When NaLa₂TlTe₄ (No. 10) is calculated with r²SCAN, the average volume per atom is 37.0 Å3/atom. When Ta3Nb3Cd3Ag (Amm2) is calculated with HSE06, the average volume per atom is 18.8 Å3/atom. When Rb₄HClBr₂ (No. 10) (uniaxially strained by -1% along [001]) is calculated with r²SCAN+D4, the average volume per atom is 36.5 Å3/atom. We ran SevenNet-l3i5 (machine-learned potential) on Mg₃Ta₂NbPt₆ (No. 65) and found that its average volume per atom is 16.7 Å3/atom.